Computed values

| Crystal | Symmetry | Method | Result |
|---|---|---|---|
| Np₃BiRb₄S₈ | R3̄m, No. 166 | r2SCAN+rVV10 | atomic volume 28.6 A^3/atom |
| GaH2P3O10·2H2O | P2/c | r2SCAN+rVV10 | principal component of the electric field gradient at the gallium site 1.70 ×10²¹ V/m²; η of the EFG at Ga 0.54; Ga quadrupolar coupling constant CQ (absolute value) 7.02 MHz; position of the highest-frequency peak in the gallium NQR spectrum 3.67 MHz |
| Ce₂TeSe₃ | Pma2, No. 28 | r2SCAN+rVV10 | principal component of the electric field gradient at the tellurium site 70.8 ×10²¹ V/m²; η of the EFG at Te 0.01 |
| MgVC₂O₆ | R3̄, No. 148 | r2SCAN+U | C–O nearest-neighbor distance 1.28 Å; Mg–O nearest-neighbor distance 2.09 Å; V–O nearest-neighbor distance 2.16 Å |
| BiGd₃O₄Br₄ | Amm2, No. 38 | r2SCAN+rVV10 shifted to the HSE06 gap | static refractive index n(0) 2.11; optical dielectric constant 4.44; refractive index at 589 nm 2.16; long-wavelength birefringence 0.101; birefringence at 589 nm 0.109; Abbe number Vd 30 |
| NbZrSrBaO₆ | F4̄3m, No. 216 | r2SCAN | interband ε2 at 0.5 eV 0.45; interband ε2 at 0.75 eV 0.12; interband ε2 at 1 eV 0.04; interband ε2 at 1.25 eV 0.02; interband ε2 at 1.5 eV 0.01; interband ε2 at 2 eV 0.00 |
| PbNaRb₂Cl₅ | Cmc2₁, No. 36 | r2SCAN+rVV10 | Na–Cl nearest-neighbor distance 2.61 Å; Pb–Cl nearest-neighbor distance 2.81 Å; Rb–Cl nearest-neighbor distance 3.19 Å |
| AuCoSrP | P4/nmm, No. 129 | r2SCAN | average Bader volume of Sr 18.7 Å³; average Bader volume of Co 11.9 Å³; average Bader volume of Au 26.2 Å³; average Bader volume of P 22.3 Å³ |
| RuNi₂ScB | P4/mmm, No. 123 | r2SCAN | Sc 3d orbital occupancy per atom 1.8; occupied Sc 3d band centre relative to EF -2.55 eV; Ni 3d orbital occupancy per atom 8.8; occupied Ni 3d band centre relative to EF -2.24 eV; Ru 4d orbital occupancy per atom 7.5; occupied Ru 4d band centre relative to EF -2.69 eV |
| Ti₄O₇ (tetratitanium heptoxide) | P1, No. 1 | r2SCAN+U | conduction-band effective mass at 32° to the b direction 2.6 m₀; conduction-band effective mass at 23° from the normal to the (001) plane 6.5 m₀; electron effective mass at 32° from the normal to the bc plane 14 m₀ |
| AuK₅As₂ | P6₃/mmc, No. 194 | r2SCAN+rVV10 | Au–As nearest-neighbor distance 2.48 Å; K–As nearest-neighbor distance 3.27 Å; K–Au nearest-neighbor distance 3.28 Å |
| GaPtY₂ | P2₁/m, No. 11 | r2SCAN | Y 4d orbital occupancy per atom 2.0; occupied Y 4d band centre relative to EF -2.15 eV; Pt 5d orbital occupancy per atom 8.9; occupied Pt 5d band centre relative to EF -3.50 eV; Ga 4s orbital occupancy per atom 1.3; occupied Ga 4s band centre relative to EF -6.24 eV |